Simulation summary

| Crystal | Space group | Functional | Result |
|---|---|---|---|
| Y2V3Ge4 | P21/c | r2SCAN meta-GGA | minimum V–Ge interatomic distance 2.52 angstrom; minimum Y–Ge interatomic distance 2.84 angstrom |
| AgAu<sub>4</sub>Zn<sub>7</sub> | P-1 | r2SCAN meta-GGA | minimum Ag–Zn interatomic distance 2.54 angstrom; nearest-neighbour Zn–Zn distance 2.54 angstrom; minimum Au–Zn interatomic distance 2.62 angstrom |
| Y<sub>3</sub>RhZn<sub>2</sub> | Cmmm | r2SCAN meta-GGA | minimum Y–Rh interatomic distance 2.98 angstrom; minimum Y–Zn interatomic distance 3.02 angstrom |
| Cs<sub>2</sub>RbUF<sub>8</sub> | I-4m2 | r2SCAN+U | minimum U–F interatomic distance 2.20 angstrom; minimum Rb–F interatomic distance 2.92 angstrom; minimum Cs–F interatomic distance 2.95 angstrom |